Simulation summary

At the r²SCAN+rVV10 level, an inhibitor layer of ethanol (bound by EtOH → C2H5O* + ½ H2) on Mo(110) (clean surface) (1.54 nm² cell) (remark: this method missed its lab check on layers' densities and losses) shows a differential reaction energy per molecule between coverages of 0 and 0.7 nm⁻² of -2.02 eV, a differential reaction energy per molecule between coverages of 0.7 and 1.3 nm⁻² of -1.90 eV, a differential reaction energy per molecule between coverages of 1.3 and 2.6 nm⁻² of -1.97 eV, a differential reaction energy per molecule between coverages of 2.6 and 3.3 nm⁻² of -1.86 eV, a differential reaction energy per molecule between coverages of 3.3 and 4.6 nm⁻² of -1.76 eV and a differential reaction energy per molecule between coverages of 4.6 and 5.2 nm⁻² of -1.20 eV.

At the RPBE//r²SCAN+rVV10 level, an inhibitor layer of bis(dimethylamino)dimethylsilane (bound by SiMe2(NMe2)2 → SiC6H17N2* + ½ H2) on Cu(111) (clean surface) (1.48 nm² cell) (remark: r2SCAN+rVV10 missed its lab check on layers' densities and losses; the full layer is unfavourable at 200 °C and 100 Pa; this layer may not form) shows a differential reaction energy per molecule between coverages of 1.3 and 2 nm⁻² of 2.81 eV and a differential reaction energy per molecule between coverages of 2 and 2.7 nm⁻² of 0.62 eV.